Relaxed structures from a DFT study of Ti(OiPr)4 adsorbed on hydroxylated wurtzite ZnO(0001), with 5.6 bridging OH per nm²

They can include metastable forms and reference structures, such as a clean host or a free molecule. Learned potentials proposed many of the starting structures, and made any amorphous part.

A slab (C12H44O76TiZn64), relaxed in r2SCAN+rVV10 with the first 72 atoms held:
197
Lattice="12.9027 0 0 -6.4513 11.174 0 0 0 36" pbc="T T F"
H -0.041 1.796 5
H 6.411 1.796 5
H -1.653 4.59 5
H 4.798 4.59 5
H -3.266 7.383 5
H 3.185 7.383 5
H -4.879 10.177 5
H 1.572 10.177 5
O -0.044 1.796 5.964
O 3.194 1.811 5.997
O 6.407 1.796 5.964
O 9.645 1.811 5.997
O -1.657 4.589 5.964
O 1.581 4.605 5.997
O 4.794 4.589 5.964
O 8.033 4.605 5.997
O -3.27 7.383 5.964
O -0.032 7.398 5.997
O 3.182 7.383 5.964
O 6.42 7.398 5.997
O -4.883 10.176 5.964
O -1.645 10.192 5.997
O 1.569 10.176 5.964
O 4.807 10.192 5.997
Zn 4.696 0.817 6.592
Zn 11.148 0.817 6.592
Zn 1.662 0.919 6.626
Zn 8.113 0.919 6.626
Zn 3.083 3.61 6.592
Zn 9.535 3.61 6.592
Zn 0.049 3.712 6.626
Zn 6.5 3.712 6.626
Zn 1.471 6.404 6.592
Zn 7.922 6.404 6.592
Zn -1.564 6.506 6.626
Zn 4.887 6.506 6.626
Zn -0.142 9.197 6.592
Zn 6.309 9.197 6.592
Zn -3.177 9.299 6.626
Zn 3.275 9.299 6.626
O 1.54 0.836 8.559
O 7.992 0.836 8.559
O 4.808 0.884 8.586
O 11.26 0.884 8.586
O -0.073 3.629 8.559
O 6.379 3.629 8.559
O 3.196 3.677 8.586
O 9.647 3.677 8.586
O -1.685 6.423 8.559
O 4.766 6.423 8.559
O 1.583 6.471 8.586
O 8.034 6.471 8.586
O -3.298 9.216 8.559
O 3.153 9.216 8.559
O -0.03 9.264 8.586
O 6.421 9.264 8.586
Zn 3.163 1.796 9.166
Zn 9.615 1.796 9.166
Zn 1.551 4.59 9.166
Zn 8.002 4.59 9.166
Zn -0.062 7.383 9.166
Zn 6.389 7.383 9.166
Zn -1.675 10.177 9.166
Zn 4.776 10.177 9.166
Zn -0.035 1.787 9.272
Zn 6.417 1.787 9.272
Zn -1.647 4.58 9.272
Zn 4.804 4.58 9.272
Zn -3.26 7.374 9.272
Zn 3.191 7.374 9.272
Zn -4.873 10.168 9.272
Zn 1.578 10.168 9.272
O 3.106 1.796 11.124
O 9.579 1.751 11.128
O 1.494 4.598 11.136
O 7.966 4.558 11.117
O 6.347 7.338 11.127
O -1.682 10.13 11.149
O 4.758 10.135 11.119
O -0.029 1.787 11.216
O 6.432 1.787 11.214
O -1.662 4.622 11.203
O 4.819 4.576 11.241
O -3.258 7.416 11.219
O -0.077 7.382 11.162
O 3.215 7.375 11.236
O -4.849 10.196 11.231
O 1.579 10.184 11.249
Zn 11.221 0.837 11.695
Zn 4.752 0.855 11.663
Zn 9.608 3.639 11.669
Zn 3.128 3.667 11.7
Zn 8.005 6.44 11.685
Zn 6.403 9.223 11.684
Zn 1.549 6.464 11.772
Zn -0.061 9.239 11.828
Zn -0.086 3.646 11.87
Zn 6.428 3.623 11.915
Zn 4.8 6.428 11.94
Zn -1.67 6.468 11.917
Zn 3.19 9.239 11.9
Zn 1.565 0.865 11.957
Zn 8.012 0.868 11.953
Zn -3.265 9.253 11.968
O 11.195 0.782 13.625
O 4.68 0.902 13.566
O 9.592 3.604 13.59
O 3.071 3.753 13.647
O 7.985 6.396 13.605
O 6.385 9.165 13.607
O 1.604 6.484 13.732
O -0.152 3.632 13.828
O -0.012 9.246 13.811
O 6.482 3.594 13.911
O -1.691 6.464 13.889
O 3.222 9.252 13.891
O 1.566 0.91 13.952
O 8.021 0.919 13.966
O 4.823 6.367 13.977
O -3.259 9.266 13.964
Zn 9.725 1.83 14.32
Zn 3.2 1.9 14.327
Zn 1.465 4.614 14.262
Zn 8.098 4.598 14.316
Zn 6.49 7.376 14.349
Zn 4.894 10.161 14.343
Zn 4.76 4.431 14.402
Zn -0.053 7.376 14.411
Zn -1.642 10.274 14.398
Zn -0.204 1.704 14.531
Zn -1.835 4.53 14.508
Zn 3.161 7.367 14.539
Zn 1.576 10.202 14.481
Zn 6.192 1.681 14.603
Zn -3.424 7.294 14.586
Zn -5.019 10.082 14.573
O 4.515 2.818 15.645
O 11.14 2.606 15.706
O 9.463 5.367 15.676
O 7.842 8.135 15.709
O 6.294 10.924 15.685
O 5.668 0.138 15.839
O 1.074 4.677 16.288
H 5.056 6.806 16.328
O 0.482 7.126 16.271
H 0.264 4.167 16.421
H 0.821 5.675 16.395
H -0.196 10.782 16.391
H 8.361 0.947 16.547
O 3.178 7.616 16.497
H -1.787 8.494 16.55
O 1.737 10.085 16.526
H 11.005 2.407 16.637
H 4.462 2.76 16.603
H 9.429 5.291 16.633
H 6.262 10.799 16.637
H 7.736 8.04 16.66
H 4.175 11.118 16.781
H 3.479 5.02 17.011
C 4.31 7.013 17.119
C 8.522 0.111 17.247
Ti 1.289 8.323 17.307
C -1.685 8.633 17.648
H 5.3 8.866 17.599
H -2.303 10.698 17.585
C 9.981 0.068 17.652
C 3.947 5.676 17.748
H -3.638 9.549 17.8
H -1.444 6.51 17.947
O -0.353 8.96 17.942
H 4.84 5.181 18.142
H -3.122 7.08 18.097
C 4.981 7.953 18.108
C -2.602 9.771 18.075
H 6.585 0.395 18.215
H 10.263 0.99 18.17
C -2.077 7.32 18.314
H 3.698 10.408 18.336
C 7.641 0.336 18.468
H 5.864 7.474 18.543
H 3.236 5.828 18.56
H 7.939 1.274 18.945
H 4.294 8.213 18.913
O 1.874 7.858 18.979
H -2.549 9.904 19.159
H 1.321 10.701 19.191
H -1.959 7.403 19.398
H 0.286 5.878 19.69
C 1.255 7.726 20.241
H 0.327 8.317 20.226
H 1.821 5.665 20.547
C 0.911 6.267 20.497
H 2.435 9.324 21.092
H 3.12 7.707 21.323
C 2.191 8.281 21.303
H 0.37 6.155 21.439
H 1.73 8.228 22.292

A slab (C12H44O76TiZn64), relaxed in r2SCAN+rVV10 with the first 72 atoms held:
197
Lattice="12.9027 0 0 -6.4513 11.174 0 0 0 36" pbc="T T F"
H -0.041 1.796 5
H 6.411 1.796 5
H -1.653 4.59 5
H 4.798 4.59 5
H -3.266 7.383 5
H 3.185 7.383 5
H -4.879 10.177 5
H 1.572 10.177 5
O -0.044 1.796 5.964
O 3.194 1.811 5.997
O 6.407 1.796 5.964
O 9.645 1.811 5.997
O -1.657 4.589 5.964
O 1.581 4.605 5.997
O 4.794 4.589 5.964
O 8.033 4.605 5.997
O -3.27 7.383 5.964
O -0.032 7.398 5.997
O 3.182 7.383 5.964
O 6.42 7.398 5.997
O -4.883 10.176 5.964
O -1.645 10.192 5.997
O 1.569 10.176 5.964
O 4.807 10.192 5.997
Zn 4.696 0.817 6.592
Zn 11.148 0.817 6.592
Zn 1.662 0.919 6.626
Zn 8.113 0.919 6.626
Zn 3.083 3.61 6.592
Zn 9.535 3.61 6.592
Zn 0.049 3.712 6.626
Zn 6.5 3.712 6.626
Zn 1.471 6.404 6.592
Zn 7.922 6.404 6.592
Zn -1.564 6.506 6.626
Zn 4.887 6.506 6.626
Zn -0.142 9.197 6.592
Zn 6.309 9.197 6.592
Zn -3.177 9.299 6.626
Zn 3.275 9.299 6.626
O 1.54 0.836 8.559
O 7.992 0.836 8.559
O 4.808 0.884 8.586
O 11.26 0.884 8.586
O -0.073 3.629 8.559
O 6.379 3.629 8.559
O 3.196 3.677 8.586
O 9.647 3.677 8.586
O -1.685 6.423 8.559
O 4.766 6.423 8.559
O 1.583 6.471 8.586
O 8.034 6.471 8.586
O -3.298 9.216 8.559
O 3.153 9.216 8.559
O -0.03 9.264 8.586
O 6.421 9.264 8.586
Zn 3.163 1.796 9.166
Zn 9.615 1.796 9.166
Zn 1.551 4.59 9.166
Zn 8.002 4.59 9.166
Zn -0.062 7.383 9.166
Zn 6.389 7.383 9.166
Zn -1.675 10.177 9.166
Zn 4.776 10.177 9.166
Zn -0.035 1.787 9.272
Zn 6.417 1.787 9.272
Zn -1.647 4.58 9.272
Zn 4.804 4.58 9.272
Zn -3.26 7.374 9.272
Zn 3.191 7.374 9.272
Zn -4.873 10.168 9.272
Zn 1.578 10.168 9.272
O 3.132 1.735 11.11
O 9.558 1.783 11.128
O 1.531 4.582 11.139
O 7.932 4.563 11.125
O 6.34 7.378 11.113
O -1.682 10.087 11.138
O 4.738 10.186 11.117
O 0 1.798 11.226
O 6.408 1.833 11.225
O -1.614 4.573 11.23
O 4.813 4.615 11.225
O -0.079 7.336 11.163
O -3.24 7.37 11.226
O 3.174 7.418 11.242
O -4.834 10.163 11.226
O 1.546 10.227 11.234
Zn 4.777 0.812 11.659
Zn 11.216 0.894 11.682
Zn 3.164 3.618 11.655
Zn 9.591 3.672 11.67
Zn 7.982 6.449 11.667
Zn 6.381 9.258 11.668
Zn 1.549 6.434 11.796
Zn -0.048 9.204 11.791
Zn 1.581 0.835 11.942
Zn -0.01 3.642 11.946
Zn -1.66 6.422 11.941
Zn 4.784 6.468 11.897
Zn 3.157 9.298 11.884
Zn 7.987 0.902 11.955
Zn 6.381 3.661 11.972
Zn -3.258 9.213 11.967
O 4.774 0.725 13.565
O 11.173 0.94 13.611
O 3.194 3.537 13.566
O 9.536 3.721 13.593
O 7.901 6.46 13.58
O 6.317 9.273 13.587
O 1.6 6.417 13.772
O 0.034 9.126 13.754
O 1.598 0.808 13.931
O 0.05 3.631 13.947
O -1.676 6.366 13.946
O 4.781 6.498 13.903
O 3.15 9.392 13.864
O 7.968 1.005 13.968
O 6.336 3.69 14
O -3.241 9.167 13.973
Zn 3.265 1.733 14.316
Zn 9.657 1.926 14.311
Zn 8 4.659 14.344
Zn 6.423 7.471 14.314
Zn 4.833 10.293 14.288
Zn 1.728 4.549 14.394
Zn -0.02 7.297 14.406
Zn 3.146 7.509 14.39
Zn -1.585 10.121 14.376
Zn -0.149 1.7 14.545
Zn -1.755 4.443 14.479
Zn 4.611 4.58 14.457
Zn 6.138 1.726 14.588
Zn -3.465 7.226 14.555
Zn -5.037 10.061 14.561
Zn 1.417 10.292 14.571
O 11.016 2.752 15.681
O 9.205 5.478 15.749
O 7.704 8.272 15.702
O -0.415 10.981 15.748
O 6.196 11.081 15.675
O 4.48 2.299 15.83
O 3.102 4.84 15.89
H 10.088 0.23 16.183
O 2.866 7.431 16.345
H 3.287 4.019 16.369
H -1.418 6.112 16.42
H 2.918 6.447 16.448
H -2.344 8.422 16.376
H 4.578 1.627 16.515
O 0.133 7.434 16.485
O 2.206 9.98 16.487
H 10.796 2.9 16.605
H 8.862 5.631 16.634
H 7.503 8.317 16.64
H 6.041 11.078 16.623
H 7.988 1.427 16.67
H -0.277 10.675 16.656
C 3.001 11.042 17.008
C -1.03 6.864 17.117
C -2.11 7.91 17.316
Ti 1.533 8.433 17.392
C 8.585 1.02 17.489
H -3.029 7.445 17.679
H 4.499 9.67 17.74
H 9.207 1.818 17.901
H -1.789 8.666 18.028
C 3.917 10.521 18.103
H 0.095 5.389 18.214
H 7.904 0.671 18.265
H 11.051 0.134 18.436
H 2.496 5.095 18.398
C -0.659 6.155 18.405
H 4.092 6.976 18.386
O 0.37 9.484 18.407
H -1.924 10.77 18.71
H -1.543 5.672 18.827
O 2.247 7.703 18.906
H 3.331 10.194 18.966
H 5.835 0.703 19.146
H -0.257 6.85 19.145
C 3.369 6.892 19.21
C 2.931 5.442 19.336
C -1.167 10.989 19.466
H 3.785 4.804 19.573
C -0.215 9.81 19.642
H -0.802 8.943 19.989
H 2.189 5.344 20.132
H 4.778 0.045 20.405
H 4.3 8.45 20.389
H 1.41 11.001 20.424
C 4.005 7.405 20.493
H 4.891 6.818 20.741
C 0.852 10.1 20.689
H 1.548 9.264 20.754
H 3.297 7.327 21.321
H 0.393 10.258 21.667

A slab (H16O72Zn64), relaxed in r2SCAN+rVV10 with the first 72 atoms held:
152
Lattice="12.9027 0 0 -6.4513 11.174 0 0 0 29" pbc="T T F"
H -0.041 1.796 5
H 6.411 1.796 5
H -1.653 4.59 5
H 4.798 4.59 5
H -3.266 7.383 5
H 3.185 7.383 5
H -4.879 10.177 5
H 1.572 10.177 5
O -0.044 1.796 5.964
O 3.194 1.811 5.997
O 6.407 1.796 5.964
O 9.645 1.811 5.997
O -1.657 4.589 5.964
O 1.581 4.605 5.997
O 4.794 4.589 5.964
O 8.033 4.605 5.997
O -3.27 7.383 5.964
O -0.032 7.398 5.997
O 3.182 7.383 5.964
O 6.42 7.398 5.997
O -4.883 10.176 5.964
O -1.645 10.192 5.997
O 1.569 10.176 5.964
O 4.807 10.192 5.997
Zn 4.696 0.817 6.592
Zn 11.148 0.817 6.592
Zn 1.662 0.919 6.626
Zn 8.113 0.919 6.626
Zn 3.083 3.61 6.592
Zn 9.535 3.61 6.592
Zn 0.049 3.712 6.626
Zn 6.5 3.712 6.626
Zn 1.471 6.404 6.592
Zn 7.922 6.404 6.592
Zn -1.564 6.506 6.626
Zn 4.887 6.506 6.626
Zn -0.142 9.197 6.592
Zn 6.309 9.197 6.592
Zn -3.177 9.299 6.626
Zn 3.275 9.299 6.626
O 1.54 0.836 8.559
O 7.992 0.836 8.559
O 4.808 0.884 8.586
O 11.26 0.884 8.586
O -0.073 3.629 8.559
O 6.379 3.629 8.559
O 3.196 3.677 8.586
O 9.647 3.677 8.586
O -1.685 6.423 8.559
O 4.766 6.423 8.559
O 1.583 6.471 8.586
O 8.034 6.471 8.586
O -3.298 9.216 8.559
O 3.153 9.216 8.559
O -0.03 9.264 8.586
O 6.421 9.264 8.586
Zn 3.163 1.796 9.166
Zn 9.615 1.796 9.166
Zn 1.551 4.59 9.166
Zn 8.002 4.59 9.166
Zn -0.062 7.383 9.166
Zn 6.389 7.383 9.166
Zn -1.675 10.177 9.166
Zn 4.776 10.177 9.166
Zn -0.035 1.787 9.272
Zn 6.417 1.787 9.272
Zn -1.647 4.58 9.272
Zn 4.804 4.58 9.272
Zn -3.26 7.374 9.272
Zn 3.191 7.374 9.272
Zn -4.873 10.168 9.272
Zn 1.578 10.168 9.272
O 3.148 1.714 11.122
O 9.543 1.811 11.122
O 1.535 4.507 11.122
O 7.93 4.604 11.122
O -0.077 7.301 11.122
O 6.317 7.398 11.122
O -1.69 10.095 11.122
O 4.705 10.192 11.122
O 0.011 1.751 11.235
O 6.399 1.861 11.234
O -1.601 4.545 11.235
O 4.786 4.654 11.234
O -3.214 7.338 11.235
O 3.173 7.448 11.234
O -4.827 10.132 11.234
O 1.56 10.242 11.234
Zn 4.793 0.803 11.685
Zn 11.19 0.898 11.685
Zn 3.18 3.597 11.685
Zn 9.577 3.692 11.684
Zn 1.568 6.39 11.685
Zn 7.964 6.485 11.684
Zn -0.045 9.184 11.686
Zn 6.351 9.278 11.684
Zn 1.602 0.804 11.948
Zn 7.987 0.919 11.949
Zn -0.01 3.598 11.949
Zn 6.374 3.713 11.949
Zn -1.623 6.391 11.949
Zn 4.761 6.506 11.948
Zn -3.236 9.185 11.948
Zn 3.148 9.3 11.948
O 4.851 0.672 13.601
O 11.107 1.01 13.601
O 3.237 3.466 13.601
O 9.494 3.804 13.601
O 1.626 6.258 13.601
O 7.882 6.597 13.601
O 0.013 9.052 13.602
O 6.269 9.39 13.601
O 1.658 0.728 13.968
O 7.948 1.008 13.968
O 0.046 3.522 13.969
O 6.335 3.801 13.968
O -1.566 6.315 13.969
O 4.723 6.594 13.968
O -3.18 9.109 13.969
O 3.11 9.388 13.968
Zn 3.337 1.676 14.358
Zn 9.607 1.991 14.359
Zn 1.725 4.469 14.362
Zn 7.994 4.785 14.358
Zn 0.113 7.262 14.36
Zn 6.381 7.578 14.359
Zn -1.501 10.056 14.36
Zn 4.768 10.371 14.359
Zn -0.112 1.598 14.486
Zn 6.204 1.833 14.487
Zn -1.724 4.392 14.486
Zn 4.59 4.627 14.486
Zn -3.337 7.185 14.485
Zn 2.979 7.421 14.485
Zn -4.95 9.978 14.485
Zn 1.366 10.214 14.486
O 12.384 0.072 15.793
O 4.677 2.251 15.791
O 10.771 2.866 15.793
O 3.065 5.039 15.796
O 9.159 5.659 15.792
O 1.455 7.833 15.792
O 7.545 8.453 15.793
O -0.16 10.633 15.791
H 11.916 0.454 16.543
H 4.771 1.661 16.546
H 10.303 3.247 16.542
H 3.165 4.438 16.541
H 8.691 6.041 16.542
H 1.551 7.237 16.543
H 7.077 8.835 16.542
H -0.066 10.047 16.549

The free adsorbate (C12H28O4Ti), relaxed in r2SCAN+rVV10:
45
C12H28O4Ti
Ti 0.003 -0.061 -0.916
C -0.482 -1.965 2.196
C -0.224 -0.472 2.097
C 0.693 0.033 3.198
O 0.365 -0.171 0.845
H -1.101 -2.299 1.362
H 0.464 -2.51 2.168
H -0.992 -2.208 3.13
H -1.184 0.061 2.157
H 1.655 -0.48 3.144
H 0.867 1.104 3.091
H 0.254 -0.152 4.18
C -3.758 -1.454 -0.355
C -3.027 -0.529 -1.314
C -3.36 0.933 -1.067
O -1.639 -0.752 -1.19
H -3.477 -2.491 -0.538
H -3.499 -1.201 0.676
H -4.838 -1.357 -0.474
H -3.306 -0.791 -2.344
H -2.795 1.575 -1.743
H -4.426 1.116 -1.214
H -3.101 1.205 -0.04
C 2.152 -3.063 -1.03
C 2.437 -1.732 -1.707
C 3.466 -0.911 -0.946
O 1.237 -1.002 -1.846
H 3.056 -3.672 -0.973
H 1.787 -2.888 -0.015
H 1.392 -3.615 -1.581
H 2.81 -1.92 -2.723
H 3.103 -0.707 0.065
H 3.643 0.04 -1.449
H 4.414 -1.447 -0.873
C 1.935 2.938 -0.573
C 0.451 2.958 -0.904
C -0.396 3.364 0.292
O 0.049 1.687 -1.372
H 2.278 3.927 -0.262
H 2.513 2.627 -1.443
H 2.123 2.233 0.241
H 0.276 3.667 -1.724
H -0.122 4.361 0.642
H -1.454 3.367 0.027
H -0.243 2.654 1.109
